Calculated properties

| formula | case | method | remark | core-level Hf 4f7/2 binding-energy shift (relative to the substrate's own line) [eV] |
|---|---|---|---|---|
| hydroxylated (-111) face of monoclinic-phase HfO₂ bearing 2.3 terminal and 2.3 bridging OH groups per square nanometer | Hf atom (in C8H20HfN2; bonded to 2 N, and to 4 O of the surface) of the adsorbed product of the step O-H* + O-Hf(NEt2)3* → (O)2Hf(NEt2)2* + HNEt2 (earlier: Hf(NEt2)4 binds at O-H and loses NEt2 as HNEt2), coverage 0.76 per nm² | HSE06 ΔSCF on r2SCAN+rVV10 geometries | its lab check passed, but had no case like this; the product may have lower forms; less sure for a transition metal in a compound | -1.00 |